DFT results

MgLu2S4 (I-42d, tetragonal)
functional: MACE-MPA-0+D3(BJ) (machine-learned potential)
energy difference ΔE with respect to the I41/amd phase: 41.92 meV/atom